Formula; Space group; System; Functional; Remark; Highest-frequency Γ mode without LO–TO splitting [cm⁻¹]
RaMgPH; #156; under biaxial strain of +1% in the (0001) plane, other dimensions fixed; HSE06; without LO-TO splitting; 1012
Cd3ZnS2Te2; P3m1; -; PET-MAD-S 1.6 (machine-learned potential); without LO-TO splitting; 301
BaAuO4; #2; -; r2SCAN; without LO-TO splitting; 1177
Sr4Se3Te; I4/mmm; on the lattice of Ba4Se3Te; PBEsol; without LO-TO splitting; 120
Sc2GeO; #194; -; MACE-MPA-0 (machine-learned potential); without LO-TO splitting; 333
SiSn; #51; -; r2SCAN; without LO-TO splitting; 406
C49 TiSi2; -; (100)-plane biaxial strain: +2%; PBEsol; without LO-TO splitting; 449
NaLiTiF6; #149; -; PBEsol; without LO-TO splitting; 589
MgZn5S3Te3; P3m1; -; r2SCAN; without LO-TO splitting; 388
AgNa2LaI6; R3; -; SevenNet-l3i5+D3(BJ) (machine-learned potential); without LO-TO splitting; 145
NiAs-type TiSe; -; (11-20)-plane biaxial strain: +1%; PBEsol; without LO-TO splitting; 264
Ga5B3As8; #160; -; PBEsol; without LO-TO splitting; 631
K2YO6Br; #225; -; BLYP; without LO-TO splitting; 644
WPt5; #189; under 3 GPa; PBEsol; without LO-TO splitting; 193
BaMg4Ga2Pb; #123; -; PBEsol; without LO-TO splitting; 233
TiNbWAl; #99; -; r2SCAN; without LO-TO splitting; 312
TiFe2Ga; Fm-3m; -; PBEsol; without LO-TO splitting; 285
Zr3Mo3C4; C2; -; PBEsol; without LO-TO splitting; 707
MgHg2Te3; #119; -; r2SCAN; without LO-TO splitting; 255
Ta2HfC3; #71; -; PBEsol; without LO-TO splitting; 651
AgGaTe2; #160; with the lattice vectors of AgInTe2; vdW-DF-cx; without LO-TO splitting; 195
Mo3WO12; P1; +3% biaxial strain in the (001) plane, other dimensions held; PBEsol; without LO-TO splitting; 1011
Be2Mg2STe3; #115; -; HSE06; without LO-TO splitting; 491
Al5N2As3; #160; -; PBEsol; without LO-TO splitting; 668